Simulation summary

BaAcSbTe in R3m / r2SCAN+rVV10 / calculated direct band gap: 1.07 eV / calculated band-gap energy (incl. SOC): 0.60 eV
K2ScUSe4 in P2/m / HSE / calculated direct band gap: 0.74 eV
Li2Sn(OH)6·2H2O in P21/c / HSE / calculated direct band gap: 6.36 eV / calculated band-gap energy (incl. SOC): 6.33 eV / calculated minimum direct band gap with spin-orbit coupling: 6.36 eV
Ni2GaSe3 in Cc / HSE / calculated direct band gap: 1.26 eV
Mn2IrO6 in Pnnm / HSE / calculated direct band gap: 0.73 eV
CdI2-type VI2 in P-3m1 / GW (G0W0 from r2SCAN) / calculated direct band gap: 3.25 eV / calculated band-gap energy (incl. SOC): 3.14 eV / spectral weight of the quasiparticle peak at the VBM: 0.69 / QP weight at the CBM: 0.70
K4PbPu3O12 in R-3 / r2SCAN+U / calculated direct band gap: 1.31 eV / calculated band-gap energy (incl. SOC): 1.12 eV
HgAs2O6 in P-31m / HSE / calculated direct band gap: 3.44 eV / calculated band-gap energy (incl. SOC): 2.54 eV / calculated minimum direct band gap with spin-orbit coupling: 3.37 eV
InCrF4 in C2/m / r2SCAN+U+rVV10 / calculated direct band gap: 1.36 eV
C11H8N2 in Fdd2 / HSE / calculated direct band gap: 3.91 eV / calculated band-gap energy (incl. SOC): 3.86 eV
CdAlNpO6 in P-31c / HSE / calculated direct band gap: 2.71 eV / calculated band-gap energy (incl. SOC): 2.42 eV / calculated minimum direct band gap with spin-orbit coupling: 2.49 eV
ferroelectric cesium dihydrogen phosphate / r²SCAN / calculated direct band gap: 6.06 eV